Computed values

LaFeI3Cl3 (space group R3, no. 146) by r2SCAN+rVV10 → highest magnetic moment on any atom 3.86 μ_B, net magnetization 0.00 T, energetic preference for ferromagnetism over the lowest-lying alternative ordering -13 meV per magnetic atom
LiCoSbO4 (space group P2_1/m, no. 11) by r2SCAN+U → highest magnetic moment on any atom 2.47 μ_B, net magnetization 0.00 T, energetic preference for ferromagnetism over the lowest-lying alternative ordering -40 meV per magnetic atom